First-principles data

When an isolated slab with 8 metal-atom layers built from bulk P42/nmc Hf<sub>0.5</sub>Zr<sub>0.5</sub>O<sub>2</sub> in the (112) orientation ((hkl) in the 3.6 × 3.6 × 5.2 Å cell setting, Hf/Zr ordered in alternate planes, 1×2 in-plane supercell, no adsorbates) is calculated with one-shot HSE06 on r²SCAN+rVV10 orbitals and geometries (remark: not checked against measurements; the film left that phase as it relaxed, and what it became depends on the search), the slab energy in excess of the bulk crystal divided by the total area of both surfaces is 1.390 J/m^2 and the relative energy with the bulk monoclinic (P21/c) phase set to zero is 523.5 meV per cation. When an unsupported 8-cation-layer (101) slab cleaved from ferroelectric o-ZrO<sub>2</sub> (Pca21) (polar axis ∥ c, biaxial strain ε = -3%, uncapped, P+ and P− faces as in the as-cut film) is calculated with r²SCAN on r²SCAN+rVV10 geometries (remark: not checked against measurements; the film left that phase as it relaxed, and what it became depends on the search), the (E<sub>slab</sub> − N·E<sub>bulk</sub>)/(2A), with E<sub>bulk</sub> at the same strain as the slab is 1.667 J/m^2, the relative energy (unstrained monoclinic P21/c bulk taken as zero) is 591.5 meV per cation and the vacuum level on the side the polarization points toward minus that on the opposite side is 0.00 eV. When a substrate-free HfO<sub>2</sub> film 3 cation layers thick, cut parallel to the (011) plane of the non-polar Pbcn crystal (clean slab, indexed to a 4.9 × 5.7 × 5.2 Å bulk cell) is calculated with one-shot HSE06 on r²SCAN+rVV10 orbitals and geometries (remark: not checked against measurements; the film left that phase as it relaxed, and what it became depends on the search), the slab energy in excess of the bulk crystal divided by the total area of both surfaces is 1.468 J/m^2 and the relative energy with the bulk monoclinic (P21/c) phase set to zero is 1221.0 meV per cation.